HSE06 run on Ba4 Cl4 Si1 (C2/m), (010) surface plane, film thickness 9.3 Å finished: ionization potential = 2.55 eV
HISS run on Ba1 Ca1 Sn1, (001)-oriented film, approximately 10 Å thick, with Sr on the outermost Ba sites finished: ionization potential = 2.84 eV
r2SCAN run on SrGeF6 (strontium hexafluorogermanate) (R-3m), (11-20) surface plane, film thickness 10.7 Å finished: ionization potential = 9.81 eV
HISS run on ScCuOS (P4/nmm), (100) surface, 7.2 Å film (remark: doubtful: the cells may differ in a second way, such as a distortion that only some of them made, so their differences needn't come from the stated change) finished: ionization potential = 4.92 eV
HSEsol run on Pt2 Se5 Te1 Zr1 (Cm), ultrathin sheet, 1L nanosheet (remark: doubtful) finished: ionization potential = 5.59 eV
HISS run on TlIO4 (thallium periodate) (I41/a), (100) surface plane, film thickness 8.8 Å finished: ionization potential = 8.48 eV
HSE06 run on Pd1 Rh1 Se3 (R-3), (10-10) surface plane, film thickness 3.7 Å finished: ionization potential = 5.32 eV
r2SCAN+D3(BJ) run on SrCa5Se6 (C2/m), (010) surface, 6.3 Å film finished: ionization potential = 4.17 eV
HSE06 run on S3 Se1 Sn1 Ti1, neutral selenium monovacancy (next to 2 Sn and 1 Ti) in a sheet, 36-atom simulation cell (remark: doubtful) finished: ionization potential = 6.25 eV
HSE06 run on Ga4 N1 P3 (P3m1), (11-20) surface plane, film thickness 5.5 Å finished: ionization potential = 6.04 eV
HSEsol run on At1 Ca1 F1 (P4/nmm), ultrathin sheet, number of layers: 2 finished: ionization potential = 6.34 eV
r2SCAN run on Bi3 In1 Sb2 Te9, neutral tellurium monovacancy (site 2 of 9) in a sheet, 30-atom simulation cell (remark: doubtful) finished: ionization potential = 4.78 eV
LDA run on orthorhombic perovskite zinc metagermanate, (100) surface plane, film thickness 10.1 Å finished: ionization potential = 6.95 eV
HSE06 run on CsAlSe2 (Ama2), (110) surface, 13.8 Å film finished: ionization potential = 5.57 eV
r2SCAN run on AgHg2BSe4 (I-4), (100) surface, 11.5 Å film finished: ionization potential = 5.66 eV
r2SCAN+D3(BJ) run on PuI3 (plutonium triiodide) (Cmcm), ultrathin sheet, number of layers: 2 finished: ionization potential = 5.55 eV
HSE12s run on InP (P42/mnm), (100) surface, 17.9 Å film finished: ionization potential = 5.74 eV [observed: InP (F-43m): ionisation energy 5.65 eV ((100) face, cleaned and annealed surface, UV photoemission)]
HISS run on Ga5NP3As (R3m), (11-20) surface, 7.5 Å film finished: ionization potential = 6.00 eV
PBEsol run on ScTaO4 (scandium tantalate) (P21), (001) surface plane, film thickness 15.4 Å finished: ionization potential = 4.50 eV
LDA run on Sr2CdSb2 (Cmc21), (100) surface, 9.5 Å film finished: ionization potential = 4.05 eV
mTASK run on Fr1 Lu1 S2 (R-3m), (11-20) surface plane, film thickness 6.0 Å finished: ionization potential = 3.65 eV
r2SCAN run on Al4 As3 P1 (P3m1), (11-20) surface plane, film thickness 6.0 Å finished: ionization potential = 5.78 eV
r2SCAN run on CdZn2SSe2 (I-4m2), (100) surface, 6.0 Å film finished: ionization potential = 5.80 eV
TM run on Ag1 Cl6 Co1 Rb2 (P-3m1), (10-10) surface plane, film thickness 5.9 Å finished: ionization potential = 4.88 eV
LDA run on In2S3 (indium sulfide), arsenic at the sulfur position (site 3 of 3) in a sheet, 1 of 12 replaced (remark: doubtful) finished: ionization potential = 6.00 eV
r2SCAN run on Hg2 Te5 Zn3 (Cm), (010) surface plane, film thickness 4.4 Å finished: ionization potential = 5.45 eV
HISS run on RbGaSbH (P3m1), (11-20) surface, 6.5 Å film finished: ionization potential = 4.24 eV
HSE12 run on K1 Sc1 Se2, (11-20)-oriented film, ~14 Å thick, indexed on the ordered crystal's axes finished: ionization potential = 5.10 eV
r2SCAN run on Ga1 S8 Ti2 V2 (Imm2), (110) surface plane, film thickness 4.8 Å finished: ionization potential = 5.43 eV
PBEsol run on Br3 K1 Tl2 (Immm), (010) surface plane, film thickness 6.5 Å finished: ionization potential = 5.38 eV
HSE06 run on TlF (Pmmn), (010) surface, 17.8 Å film finished: ionization potential = 6.16 eV
r2SCAN run on Ca1 Co4 Sn6, (001)-oriented film, ca. 9 Å thick, in the ordered crystal's own setting, outermost Sn sites occupied by Ge finished: ionization potential = 4.87 eV